DFT results

According to r²SCAN, GaSb [F-43m] (under a constant hydrostatic pressure of 4 GPa, in tension along [100], other stresses relaxed, stress and strain counted from the hydrostatic state) has a lateral strain ε$_{lat}$ normal to the plane containing the load axis and [010] at 27.5% longitudinal tensile strain of -7.0 %, a lateral strain ε$_{lat}$ normal to the plane containing the load axis and [010] at 28.7% longitudinal tensile strain of -7.5 % and a lateral strain ε$_{lat}$ normal to the plane containing the load axis and [010] at 30% longitudinal tensile strain of -8.3 %.

According to r²SCAN, an ordered alloy with scandium at a site fraction x = 1/16 on the molybdenum sublattice of molybdenum [No. 229] (Mo$_{15}$Sc (Pm-3m), neutral cell, [100] uniaxial tension with lateral and shear stresses relaxed) has a lateral strain ε$_{lat}$ normal to the plane containing the load axis and [010] at 13.9% longitudinal tensile strain of -3.6 %, a lateral strain ε$_{lat}$ normal to the plane containing the load axis and [010] at 15% longitudinal tensile strain of -4.0 %, a lateral strain ε$_{lat}$ normal to the plane containing the load axis and [010] at 16.2% longitudinal tensile strain of -4.4 % and a lateral strain ε$_{lat}$ normal to the plane containing the load axis and [010] at 17.5% longitudinal tensile strain of -4.8 %.

At the r²SCAN level, niobium nitride [No. 225] ([111] tensile test at a constant confining pressure of 4 GPa, other stresses relaxed, stress and strain measured from the hydrostatically compressed state) (remark: in r2SCAN the structure is unstable, or nearly so, even before it's strained) shows a lateral strain ε$_{lat}$ normal to the plane containing the load axis and [1$\bar{1}$0] at 15% longitudinal tensile strain of -5.4 %, a lateral strain ε$_{lat}$ normal to the plane containing the load axis and [1$\bar{1}$0] at 17.5% longitudinal tensile strain of -6.1 %, a lateral strain ε$_{lat}$ normal to the plane containing the load axis and [1$\bar{1}$0] at 20% longitudinal tensile strain of -6.6 %, a lateral strain ε$_{lat}$ normal to the plane containing the load axis and [1$\bar{1}$0] at 22.5% longitudinal tensile strain of -7.0 %, a lateral strain ε$_{lat}$ normal to the plane containing the load axis and [1$\bar{1}$0] at 25% longitudinal tensile strain of -7.4 % and a lateral strain ε$_{lat}$ normal to the plane containing the load axis and [1$\bar{1}$0] at 27.5% longitudinal tensile strain of -7.7 %.

At the r²SCAN level, aluminum nitride [No. 216] (under [110] uniaxial tensile stress) shows a lateral strain ε$_{lat}$ normal to the plane containing the load axis and [001] at 15% longitudinal tensile strain of 2.5 %, a lateral strain ε$_{lat}$ normal to the plane containing the load axis and [001] at 17.5% longitudinal tensile strain of 2.7 %, a lateral strain ε$_{lat}$ normal to the plane containing the load axis and [001] at 18.6% longitudinal tensile strain of 2.7 % and a lateral strain ε$_{lat}$ normal to the plane containing the load axis and [001] at 20% longitudinal tensile strain of 2.6 %.

According to r²SCAN, hafnium [No. 194] (under [10$\bar{1}$0] uniaxial tensile stress) has a lateral strain ε$_{lat}$ normal to the plane containing the load axis and [$\bar{1}$2$\bar{1}$0] at 1% longitudinal tensile strain of -0.3 %, a lateral strain ε$_{lat}$ normal to the plane containing the load axis and [$\bar{1}$2$\bar{1}$0] at 2.5% longitudinal tensile strain of -0.6 % and a lateral strain ε$_{lat}$ normal to the plane containing the load axis and [$\bar{1}$2$\bar{1}$0] at 5% longitudinal tensile strain of -1.4 %.

According to r²SCAN, beryllium selenide [No. 216] (under [110] uniaxial tensile stress) has a lateral strain ε$_{lat}$ normal to the plane containing the load axis and [001] at 30% longitudinal tensile strain of -0.3 %.

According to r²SCAN, cadmium telluride [No. 216] (under [210] uniaxial tensile stress) has a lateral strain in the [001] direction at 1% elongation of -0.5 %, a lateral strain in the [001] direction at 2.5% elongation of -1.4 %, a lateral strain in the [001] direction at 5% elongation of -2.9 %, a lateral strain in the [001] direction at 7.5% elongation of -4.4 %, a lateral strain in the [001] direction at 10% elongation of -6.1 % and a lateral strain in the [001] direction at 12.5% elongation of -8.1 %.

At the r2SCAN+rVV10 level, boron nitride [No. 194] (layered hexagonal structure, uniaxial tension along [2$\bar{1}$$\bar{1}$0], other stresses relaxed) (remark: past the first instability in r2SCAN+rVV10) shows a lateral strain in the [0001] direction at 40% elongation of -15.0 %.